Computed values

When B1 LiBr (type: zinc blende) is calculated with the RPA on a second structure type (on r²SCAN's orbitals), the ΔE_RPA (zinc blende − this structure) is 4 meV per atom and the unsigned energy difference vs. the zinc blende polymorph (RPA) is 4 meV per atom.